* AgCuAl2Te4 (I-4): an optimally tuned hybrid (PBE-based, with a spin-orbit correction) calculated E_g^dir − E_g (optimally tuned hybrid) 0.00 eV
* SnMgP2 (I-42d): an optimally tuned hybrid (PBE-based, with a spin-orbit correction) calculated E_g^dir − E_g (optimally tuned hybrid) 0.00 eV
* BaZrN2 (P4/nmm): an optimally tuned hybrid (PBE-based, with a spin-orbit correction) calculated E_g^dir − E_g (optimally tuned hybrid) 0.00 eV
* Al2SrSb2O7 (R32): an optimally tuned hybrid (PBE-based, with a spin-orbit correction) calculated E_g^dir − E_g (optimally tuned hybrid) 0.37 eV